At the HSE06@PBE level, a two-dimensional crystal of Sn₂PtS₂Se₄ (under an in-plane biaxial strain of +0.8%) shows a theoretical direct gap E_g,dir of 1.936 eV.
At the PET-OMAD-S (machine-learned potential) level, WTiO4 (Cmmm) (+0.75% uniaxial strain along [001]) shows a mean atomic volume of 10.8 Å³ per atom.
At the PBE+U level, GeCO₄ (F4̄3m) shows an electron effective mass m* of 0.53 mₑ.
According to PBE, RuMo4 (I4/mmm) (at 1.5 GPa) has a mean atomic volume of 15.6 Å³ per atom.